[GGA-PBEsol] HfZr2N (C2): lowest zone-centre optic mode frequency (negative when imaginary) = 84.98 cm-1
[r²SCAN+D3(BJ)] trigonal Al2Ca2Se5 (P-3m1), +1.5% biaxial (0001) strain at constant perpendicular cell length: lowest zone-centre optic mode frequency (negative when imaginary) = 37.58 cm-1